DFT results

(101) surface of α-cristobalite SiO2 bearing 2.4 trimethylsiloxy and 2.4 OH groups per square nanometer, C atom (in a molecule with no bond to the surface; bonded to 2 H, N and C; one of 4 alike) of intact adsorbed Hf(NEtMe)4, 0.61 nm⁻² coverage
functional: r2SCAN+rVV10
remark: one of several forms of this termination
C-H bond length (min): 1.09 Å
longest C–H bond: 1.10 Å
C-N bond distance: 1.45 Å
bond length d(C-C): 1.53 Å
perpendicular height above the outermost heavy atom of the adsorbate-free substrate: 4.3 Å

Si0.5Ge0.5(100) slab with one Si-bound OH and one Ge-bound H per dimer, alternating between the two sides of the row, C atom (in C2H5Zn; bonded to 3 H and C) of reacted ZnEt2 (split into C2H5Zn (on Ge and O) and C2H5 (on Si)), 0.82 nm⁻² coverage
functional: r2SCAN+rVV10
remark: one random arrangement of the alloy; other products may be lower
C-H bond length (min): 1.09 Å
longest C–H bond: 1.10 Å
bond length d(C-C): 1.53 Å
perpendicular height above the outermost heavy atom of the adsorbate-free substrate: 2.9 Å

clean (110) surface of molybdenum, C atom (bonded to 3 H and C; C-C 1.51 Å) of intact adsorbed Ru(EtCp)2, 0.89 nm⁻² coverage
functional: r2SCAN+rVV10
remark: partly dissociated, with a bond stretched by over 18%
C-H bond length (min): 1.09 Å
longest C–H bond: 1.11 Å
perpendicular height above the outermost heavy atom of the adsorbate-free substrate: 3.2 Å

clean monoclinic ZrO2(-111) slab, C atom (bonded to 3 H and N; one of 6 alike) of intact adsorbed SiH(NMe2)3, 0.75 nm⁻² coverage
functional: r2SCAN+rVV10
C-H bond length (min): 1.09 Å
longest C–H bond: 1.10 Å
C-N bond distance: 1.44 Å
perpendicular height above the outermost heavy atom of the adsorbate-free substrate: 3.0 Å

p(2×2) asymmetric-dimer reconstruction of clean Ge(100), C atom (in CH3O; bonded to 3 H and O) of the adsorbed product of the step MeOH → OMe* + H* (MeOH dissociates at a bond to H), 0.78 nm⁻² coverage
functional: r2SCAN+rVV10
remark: the product may have lower forms
C-H bond length (min): 1.09 Å
longest C–H bond: 1.10 Å
C-O bond distance: 1.42 Å
perpendicular height above the outermost heavy atom of the adsorbate-free substrate: 1.4 Å

clean AlN(10-10), C atom (in C2H6N; bonded to 3 H and N; C-N 1.42 Å) of reacted W(NtBu)2(NMe2)2 (split into C10H24N3W (on Al and N) and C2H6N (on Al)), 0.59 nm⁻² coverage
functional: r2SCAN+rVV10
remark: other products may be lower
C-H bond length (min): 1.09 Å
longest C–H bond: 1.16 Å
perpendicular height above the outermost heavy atom of the adsorbate-free substrate: 2.3 Å

bare NiSi(010), in the setting Pnma, whose b is the shortest axis, C atom (bonded to 3 H and N; C-N 1.45 Å; one of 8 alike) of intact adsorbed Ta(NMe2)5, coverage 0.44 per nm²
functional: r2SCAN+rVV10
remark: the thin slab distorts; the surface is metastable, as it has a lower form; at best metastable, as a reacted form is lower
C-H bond length (min): 1.09 Å
longest C–H bond: 1.10 Å
perpendicular height above the outermost heavy atom of the adsorbate-free substrate: 5.8 Å

clean GaN(10-10), C atom (in CH3Al; bonded to 3 H and Al) of reacted AlMe3 (split into CH3Al (on Ga and N) and 2 × CH3 (on Ga)), 1.01 nm⁻² coverage
functional: r2SCAN+rVV10
remark: other products may be lower
C-H bond length (min): 1.09 Å
longest C–H bond: 1.10 Å
C-Al bond distance: 1.93 Å
perpendicular height above the outermost heavy atom of the adsorbate-free substrate: 3.1 Å

TiN(111), with a full layer of NH in the places of the next N, C atom (in C6H18N3Ti; bonded to 3 H and N; one of 2 alike) of the adsorbed product of the step N-Ti(NEtMe)3* + NH3 → N-Ti(NH2)(NEtMe)2* + HNEtMe (earlier: Ti(NEtMe)4 binds at N-H and loses NEtMe as HNEtMe), coverage 1.08 per nm²
functional: r2SCAN+rVV10
remark: an idealized termination; the product may have lower forms
C-H bond length (min): 1.09 Å
longest C–H bond: 1.10 Å
C-N bond distance: 1.45 Å
perpendicular height above the outermost heavy atom of the adsorbate-free substrate: 2.8 Å

hydroxylated anatase TiO2(001), with 4.7 terminal OH per nm², C atom (bonded to 3 H and Al; one of 2 alike) of intact adsorbed AlMe2Cl, coverage 0.78 per nm²
functional: r2SCAN+rVV10
remark: the real surface's full reconstruction is left out; at best metastable, as a reacted form is lower
C-H bond length (min): 1.09 Å
longest C–H bond: 1.10 Å
C-Al bond distance: 1.96 Å
perpendicular height above the outermost heavy atom of the adsorbate-free substrate: 2.7 Å

Ru(0001), with a full layer of H in fcc hollows, C atom (in a molecule with no bond to the surface; bonded to 2 H, N and C; one of 2 alike) of intact adsorbed trimethyl(pyrrolidino)silane, coverage 0.99 per nm²
functional: r2SCAN+rVV10
C-H bond length (min): 1.09 Å
longest C–H bond: 1.10 Å
C-N bond distance: 1.47 Å
bond length d(C-C): 1.53 Å
perpendicular height above the outermost heavy atom of the adsorbate-free substrate: 3.9 Å

Si(100)-(2×1) slab with one OH at the same end of every dimer in a row and one H at the opposite end, C atom (in C16H41HfN4; bonded to 2 H, N and C; one of 8 alike) of reacted Hf(NEt2)4 (turned into C16H41HfN4 (with H from the slab, on O)), 0.42 nm⁻² coverage
functional: r2SCAN+rVV10
remark: the surface is metastable, as it has a lower form; other products may be lower
C-H bond length (min): 1.09 Å
longest C–H bond: 1.10 Å
C-N bond distance: 1.47 Å
bond length d(C-C): 1.53 Å
perpendicular height above the outermost heavy atom of the adsorbate-free substrate: 2.6 Å

bare W(110), C atom (bonded to 3 H and Si; one of 3 alike) of intact adsorbed SiMe3(NEt2), coverage 0.88 per nm²
functional: r2SCAN+rVV10
C-H bond length (min): 1.09 Å
longest C–H bond: 1.10 Å
C-Si bond distance: 1.87 Å
perpendicular height above the outermost heavy atom of the adsorbate-free substrate: 3.2 Å

clean (111) surface of copper, C atom (bonded to 3 H and C; one of 2 alike) of intact adsorbed 3-hexyne, 0.67 nm⁻² coverage
functional: r2SCAN+rVV10
C-H bond length (min): 1.09 Å
longest C–H bond: 1.10 Å
bond length d(C-C): 1.53 Å
perpendicular height above the outermost heavy atom of the adsorbate-free substrate: 3.3 Å

hydroxylated hexagonal La2O3(0001), with 10.0 OH per nm², C atom (in C7H12NOZr; bonded to 3 H and N; one of 2 alike) of the adsorbed product of the step O-Zr(C5H5)(NMe2)2* + H2O → O-Zr(C5H5)(NMe2)(OH)* + HNMe2 (earlier: ZrCp(NMe2)3 binds at O-H and loses NMe2 as HNMe2), coverage 0.83 per nm²
functional: r2SCAN+rVV10
remark: one of several forms of this termination; the surface is metastable, as it has a lower form; the product may have lower forms
C-H bond length (min): 1.10 Å
longest C–H bond: 1.11 Å
C-N bond distance: 1.45 Å
perpendicular height above the outermost heavy atom of the adsorbate-free substrate: 2.2 Å

TaN(100) (cubic, clean, distorted), C atom (bonded to 3 H and Al) of intact adsorbed AlMe2(OiPr), 0.65 nm⁻² coverage
functional: r2SCAN+rVV10
remark: the thin slab distorts; the surface is metastable, as it has a lower form
C-H bond length (min): 1.09 Å
longest C–H bond: 1.10 Å
C-Al bond distance: 1.95 Å
perpendicular height above the outermost heavy atom of the adsorbate-free substrate: 3.6 Å

clean InP(110), C atom (bonded to 3 H and N; one of 2 alike) of intact adsorbed SiMe3(NMe2), 0.68 nm⁻² coverage
functional: r2SCAN+rVV10
C-H bond length (min): 1.09 Å
longest C–H bond: 1.10 Å
C-N bond distance: 1.48 Å
perpendicular height above the outermost heavy atom of the adsorbate-free substrate: 1.6 Å